Task: estimate the r2SCAN meta-GGA result for La2Pd3Ag6 [P-62m].
Answer: ε″ (interband, 0.5 eV) 90, ε″ (interband, 0.75 eV) 55, ε″ (interband, 1 eV) 31, ε″ (interband, 1.25 eV) 23, ε″ (interband, 1.5 eV) 20 and ε″ (interband, 2 eV) 12

Q: What does r2SCAN+rVV10 give for SnY6Te3Se2 [C2/m]?
A: The ε″ (interband, 0.5 eV) is 23, the ε″ (interband, 0.75 eV) is 9.0, the ε″ (interband, 1 eV) is 16, the ε″ (interband, 1.25 eV) is 7.9, the ε″ (interband, 1.5 eV) is 5.2 and the ε″ (interband, 2 eV) is 6.3.

Q: What does r2SCAN meta-GGA give for ZnAu2Ca2 [Immm]?
A: The ε″ (interband, 0.5 eV) is 79, the ε″ (interband, 0.75 eV) is 59, the ε″ (interband, 1 eV) is 29, the ε″ (interband, 1.25 eV) is 28, the ε″ (interband, 1.5 eV) is 19 and the ε″ (interband, 2 eV) is 6.7.

Q: What does r2SCAN meta-GGA give for Hf8C4N [R-3m]?
A: The ε″ (interband, 3 eV) is 9.6 and the ε″ (interband, 5 eV) is 7.3.

Q: What does r2SCAN meta-GGA give for LuTc2 [P63/mmc]?
A: The ε″ (interband, 3 eV) is 18 and the ε″ (interband, 5 eV) is 8.6.

Task: estimate the r2SCAN meta-GGA result for Rh4BaP2 [P4_2/mnm].
Answer: ε″ (interband, 0.5 eV) 50, ε″ (interband, 0.75 eV) 33, ε″ (interband, 1 eV) 30, ε″ (interband, 1.25 eV) 36, ε″ (interband, 1.5 eV) 35 and ε″ (interband, 2 eV) 23

Q: What does r2SCAN meta-GGA give for PdMnZr2 [P4/mmm]?
A: The ε″ (interband, 3 eV) is 10 and the ε″ (interband, 5 eV) is 9.5.

Q: What does r2SCAN meta-GGA give for AgNbHf2 [P4/mmm]?
A: The ε″ (interband, 0.5 eV) is 55, the ε″ (interband, 0.75 eV) is 49, the ε″ (interband, 1 eV) is 46, the ε″ (interband, 1.25 eV) is 30, the ε″ (interband, 1.5 eV) is 21 and the ε″ (interband, 2 eV) is 15.

Task: estimate the r2SCAN meta-GGA result for Sn2InY5 [I4/mcm].
Answer: ε″ (interband, 0.5 eV) 49, ε″ (interband, 0.75 eV) 36, ε″ (interband, 1 eV) 29, ε″ (interband, 1.25 eV) 26, ε″ (interband, 1.5 eV) 19 and ε″ (interband, 2 eV) 12

Task: estimate the r2SCAN meta-GGA result for Au8Ag3Cu2 [P2/m].
Answer: ε″ (interband, 0.5 eV) 129, ε″ (interband, 0.75 eV) 53, ε″ (interband, 1 eV) 24, ε″ (interband, 1.25 eV) 12, ε″ (interband, 1.5 eV) 7.1 and ε″ (interband, 2 eV) 5.2

Task: estimate the r2SCAN+rVV10 result for GaSn2Bi [R3m].
Answer: ε″ (interband, 0.5 eV) 170, ε″ (interband, 0.75 eV) 100, ε″ (interband, 1 eV) 54, ε″ (interband, 1.25 eV) 37, ε″ (interband, 1.5 eV) 30 and ε″ (interband, 2 eV) 21

Task: estimate the r2SCAN+rVV10 result for Sc5PTe5 [C2/m].
Answer: ε″ (interband, 3 eV) 9.5 and ε″ (interband, 5 eV) 7.8

Q: What does r2SCAN meta-GGA give for PdRhFe4 [F-43m]?
A: The ε″ (interband, 3 eV) is 21 and the ε″ (interband, 5 eV) is 6.4.

Task: estimate the r2SCAN meta-GGA result for YHfPt4Si2 [Amm2].
Answer: ε″ (interband, 3 eV) 17 and ε″ (interband, 5 eV) 11

Q: What does r2SCAN meta-GGA give for Mn2RuZnN [P4/mmm]?
A: The ε″ (interband, 3 eV) is 14 and the ε″ (interband, 5 eV) is 9.9.

Task: estimate the r2SCAN meta-GGA result for Ga3Cu2Mg4 [C2/m].
Answer: ε″ (interband, 0.5 eV) 83, ε″ (interband, 0.75 eV) 57, ε″ (interband, 1 eV) 48, ε″ (interband, 1.25 eV) 43, ε″ (interband, 1.5 eV) 29 and ε″ (interband, 2 eV) 24

Task: estimate the r2SCAN meta-GGA result for LaSc5Ru6 [Immm].
Answer: ε″ (interband, 0.5 eV) 97, ε″ (interband, 0.75 eV) 77, ε″ (interband, 1 eV) 41, ε″ (interband, 1.25 eV) 25, ε″ (interband, 1.5 eV) 16 and ε″ (interband, 2 eV) 16

Q: What does r2SCAN meta-GGA give for Mo3W2Sc [P4/mmm]?
A: The ε″ (interband, 3 eV) is 18 and the ε″ (interband, 5 eV) is 17.

Q: What does r2SCAN meta-GGA give for Ga5CuTi4 [P4/m]?
A: The ε″ (interband, 0.5 eV) is 60, the ε″ (interband, 0.75 eV) is 41, the ε″ (interband, 1 eV) is 31, the ε″ (interband, 1.25 eV) is 30, the ε″ (interband, 1.5 eV) is 26 and the ε″ (interband, 2 eV) is 20.

Q: What does r2SCAN meta-GGA give for Al2GaAuYb [I4mm]?
A: The ε″ (interband, 3 eV) is 18 and the ε″ (interband, 5 eV) is 6.1.

Q: What does r2SCAN meta-GGA give for MgLaBa2 [P4mm]?
A: The ε″ (interband, 0.5 eV) is 49, the ε″ (interband, 0.75 eV) is 45, the ε″ (interband, 1 eV) is 33, the ε″ (interband, 1.25 eV) is 23, the ε″ (interband, 1.5 eV) is 20 and the ε″ (interband, 2 eV) is 12.

Q: What does r2SCAN meta-GGA give for GaAlSn [P21/m]?
A: The ε″ (interband, 3 eV) is 8.0 and the ε″ (interband, 5 eV) is 1.9.

Task: estimate the r2SCAN meta-GGA result for LaRu4Ge6 [I-42m].
Answer: ε″ (interband, 3 eV) 22 and ε″ (interband, 5 eV) 13

Task: estimate the r2SCAN meta-GGA result for SnTiAs [P4/nmm].
Answer: ε″ (interband, 0.5 eV) 44, ε″ (interband, 0.75 eV) 27, ε″ (interband, 1 eV) 19, ε″ (interband, 1.25 eV) 21, ε″ (interband, 1.5 eV) 21 and ε″ (interband, 2 eV) 16

Task: estimate the r2SCAN meta-GGA result for Ga8Cu2Ir [C2/m].
Answer: ε″ (interband, 3 eV) 16 and ε″ (interband, 5 eV) 7.2

Q: What does r2SCAN meta-GGA give for Al8ScCa3 [P3m1]?
A: The ε″ (interband, 3 eV) is 16 and the ε″ (interband, 5 eV) is 5.8.

Task: estimate the r2SCAN+rVV10 result for Bi3S4 [R-3m].
Answer: ε″ (interband, 0.5 eV) 54, ε″ (interband, 0.75 eV) 15, ε″ (interband, 1 eV) 11, ε″ (interband, 1.25 eV) 9.9, ε″ (interband, 1.5 eV) 7.0 and ε″ (interband, 2 eV) 4.5

Q: What does r2SCAN meta-GGA give for Mg2B [R3m]?
A: The ε″ (interband, 0.5 eV) is 166, the ε″ (interband, 0.75 eV) is 58, the ε″ (interband, 1 eV) is 27, the ε″ (interband, 1.25 eV) is 20, the ε″ (interband, 1.5 eV) is 17 and the ε″ (interband, 2 eV) is 18.

Q: What does r2SCAN meta-GGA give for GaAu2Pd6 [P4_2/mnm]?
A: The ε″ (interband, 3 eV) is 10 and the ε″ (interband, 5 eV) is 5.5.

Q: What does r2SCAN meta-GGA give for PdTh2 [I4/mcm]?
A: The ε″ (interband, 0.5 eV) is 135, the ε″ (interband, 0.75 eV) is 84, the ε″ (interband, 1 eV) is 60, the ε″ (interband, 1.25 eV) is 56, the ε″ (interband, 1.5 eV) is 45 and the ε″ (interband, 2 eV) is 28.

Task: estimate the r2SCAN meta-GGA result for Zn3RhBa2Ge4 [P-4m2].
Answer: ε″ (interband, 3 eV) 9.7 and ε″ (interband, 5 eV) 8.5

Task: estimate the r2SCAN meta-GGA result for SnHf2P [R3m].
Answer: ε″ (interband, 0.5 eV) 45, ε″ (interband, 0.75 eV) 33, ε″ (interband, 1 eV) 25, ε″ (interband, 1.25 eV) 20, ε″ (interband, 1.5 eV) 18 and ε″ (interband, 2 eV) 18